Simulation summary

compound, system, method, remark, outward normal displacement of F at t = 5.95 fs [Å], outward normal displacement of F at t = 12.42 fs [Å], outward normal displacement of F at t = 18.31 fs [Å], outward normal displacement of F at t = 25.99 fs [Å], outward normal displacement of F at t = 34.31 fs [Å], outward normal displacement of F at t = 41.67 fs [Å]
"hydroxylated monoclinic HfO2(001), with 7.6 bridging OH per nm², then modified (added HF: 0.9 per nm²)", "recoil ejection of F from the surface, kick along the outward normal to the F atom, which has 1 F-Hf bond to the surface and lies 0.08 Å below the highest atom, 1.06 nm² cell at 0 K, one trajectory after a recoil of 8.409 eV", r2SCAN molecular dynamics, the fragment may still share charge with the slab where its flight was stopped, 0.54, 1.07, 1.52, 2.05, 2.59, 3.03